transition-state theory on RPBE//r²SCAN+rVV10 predicts that the etch step (*N)2(*NH)Si(SH) + HCl(g) → (*N)2(*NH)SiCl + H2S(g) (HCl replacing SH) on NH2/NH-terminated β-Si3N4(0001) (6.0 NH2/nm², 6.0 NH/nm²) (computational cell spanning 1.50 nm² in the surface plane) (remark: r2SCAN+rVV10 missed its lab check on barriers; a higher saddle may lie on the way; a lower path may exist; the saddle may be that of another motion) has a log10 of the elementary-step rate per free surface site in s⁻¹ from the gas at p = 1 Torr and T = 250 °C of -10.0 and a log10 of the elementary-step rate per free surface site in s⁻¹ from the gas at p = 1 Torr and T = 600 °C of -4.5.
transition-state theory on ωB97M-V//r²SCAN+rVV10 gives the reaction O-Hf(C5H5)2Me* + H2O → O-Hf(C5H5)2(OH)* + CH4 (co-reactant's ligand exchange; following O-H* + HfCp2Me2 → O-Hf(C5H5)2Me* + CH4; the grafted Hf is bonded to one O of the surface) on low-cristobalite SiO2(101) with 4.9 single silanol groups per square nanometre (cell cross-section 1.63 nm² parallel to the surface) (remark: r2SCAN+rVV10 missed its lab check on barriers; the saddle may be that of another motion) a common logarithm of the barrier-crossing frequency per free site, in s⁻¹, from the gas at 1 Torr and 100 °C of -5.5, a common logarithm of the barrier-crossing frequency per free site, in s⁻¹, from the gas at 1 Torr and 200 °C of -3.9, a common logarithm of the barrier-crossing frequency per free site, in s⁻¹, from the gas at 1 Torr and 300 °C of -2.9, a common logarithm of the barrier-crossing frequency per free site, in s⁻¹, from the gas at 1 Torr and 400 °C of -2.1, a log10 k_ads→TS (k in s⁻¹) at 100 °C of -1.5 and a log10 k_ads→TS (k in s⁻¹) at 200 °C of 1.6.
transition-state theory on RPBE//r²SCAN+rVV10 predicts that the etch step (*Si)(*SiH)2Si• + PF5(g) → (*Si)(*SiH)2SiF + PF4(g) (the dangling bond taking F from PF5) on Si(110):H (1 H per top Si) (computational cell spanning 1.25 nm² in the surface plane) (remark: r2SCAN+rVV10 missed its lab check on barriers; semilocal DFT tends to lower or remove radicals' barriers) has a log10 of the elementary-step rate per free surface site in s⁻¹ from the gas at p = 1 Torr and T = 25 °C of -14.5, a log10 of the elementary-step rate per free surface site in s⁻¹ from the gas at p = 1 Torr and T = 250 °C of -7.7 and a log10 of the elementary-step rate per free surface site in s⁻¹ from the gas at p = 1 Torr and T = 600 °C of -3.9.
transition-state theory on RPBE//r²SCAN+rVV10 predicts that the reaction H2Se(g) → SeH* + H* (dissociative adsorption; SeH goes to the Ga atom and H to the As atom) at two bonded surface atoms (bare Ga and bare As) on clean GaAs(110) (1.35 nm² cell) (remark: r2SCAN+rVV10 missed its lab check on barriers) has a common logarithm of the barrier-crossing frequency per free site, in s⁻¹, from the gas at 1 Torr and 400 °C of -1.6, a common logarithm of the barrier-crossing frequency per free site, in s⁻¹, from the gas at 1 Torr and 550 °C of -0.8, a common logarithm of the barrier-crossing frequency per free site, in s⁻¹, from the gas at 1 Torr and 700 °C of -0.3 and a log10 k_ads→TS (k in s⁻¹) at 400 °C of 7.8.
transition-state theory on rev-vdW-DF2//r²SCAN+rVV10 gives the etch step (*Ge)(*GeH)2GeH + NH3(g) → (*GeH)2GeH(NH2) + *GeH (NH3 breaking the Ge-Ge back bond) on Ge(110):H (1 H per top Ge) (computational cell spanning 1.36 nm² in the surface plane) (remark: r2SCAN+rVV10 missed its lab check on barriers) a log10 of the elementary-step rate per free surface site in s⁻¹ from the gas at p = 1 Torr and T = 25 °C of -14.6, a log10 of the elementary-step rate per free surface site in s⁻¹ from the gas at p = 1 Torr and T = 250 °C of -7.3, a log10 of the elementary-step rate per free surface site in s⁻¹ from the gas at p = 1 Torr and T = 600 °C of -3.2, a log10 of the elementary-step rate constant in s⁻¹ from the adsorbed state at T = 25 °C of -8.4 and a log10 of the elementary-step rate constant in s⁻¹ from the adsorbed state at T = 250 °C of -0.4.
transition-state theory on r²SCAN+rVV10 gives the etch step (*Ge)(*Si)(*SiH)GeF + HF(g) → (*Ge)(*Si)GeF2 + *SiH2 (HF breaking the Ge-Si dimer bond) on H-covered Si0.5Ge0.5(100) surface (2×1, 1 H on each dimer atom) (initial Ge coordination: F 1.77, Si 2.40, Si 2.46, Ge 2.44 Å, 2.46 Å bond broken, cell area 1.22 nm²) (remark: this method missed its lab check on barriers; one random arrangement of the alloy) a log10 of the elementary-step rate per free surface site in s⁻¹ from the gas at p = 1 Torr and T = 25 °C of -13.8, a log10 of the elementary-step rate per free surface site in s⁻¹ from the gas at p = 1 Torr and T = 250 °C of -6.5, a log10 of the elementary-step rate per free surface site in s⁻¹ from the gas at p = 1 Torr and T = 600 °C of -2.6, a log10 of the elementary-step rate constant in s⁻¹ from the adsorbed state at T = 25 °C of -13.1, a log10 of the elementary-step rate constant in s⁻¹ from the adsorbed state at T = 250 °C of -2.0 and a log10 of the elementary-step rate constant in s⁻¹ from the adsorbed state at T = 600 °C of 3.9.
transition-state theory on HSE06-D3(BJ)//r²SCAN+rVV10 gives the reaction NH3(g) + Cl* → NH2* + HCl(g) (exchange with a surface group; the molecule's H atom bonds to the surface group's Cl atom, and the rest of the molecule stays on the surface) at a surface Al atom on otherwise pristine AlN(10-10) surface (with H bound to one N next to the site, in a cell of 1.23 nm²) (remark: not checked against measurements; a higher saddle may lie on the way; the barrier may be largely the molecule's release from another site; the products lie above the transition state) a common logarithm of the reaction rate in s⁻¹ per open site under 1 Torr of reactant gas at 1100 °C of -0.7, a common logarithm of the reaction rate in s⁻¹ per open site under 1 Torr of reactant gas at 1350 °C of -0.1, a common logarithm of the reaction rate in s⁻¹ per open site under 1 Torr of reactant gas at 1600 °C of 0.3, a log10 surface reaction rate constant (s⁻¹, from the adsorbed state, 1100 °C) of 2.6, a log10 surface reaction rate constant (s⁻¹, from the adsorbed state, 1350 °C) of 4.3 and a log10 surface reaction rate constant (s⁻¹, from the adsorbed state, 1600 °C) of 5.5.
transition-state theory on RPBE//r²SCAN+rVV10 gives the reaction SnCl2(g) + H* → SnHCl2* (insertion in a surface bond) at a surface Sn atom next to Ge on H-covered Ge(001)-2×1 (2.56 nm² cell) (remark: not checked against measurements) a common logarithm of the barrier-crossing frequency per free site, in s⁻¹, from the gas at 1 Torr and 300 °C of -9.1, a common logarithm of the barrier-crossing frequency per free site, in s⁻¹, from the gas at 1 Torr and 400 °C of -7.6 and a common logarithm of the barrier-crossing frequency per free site, in s⁻¹, from the gas at 1 Torr and 500 °C of -6.4.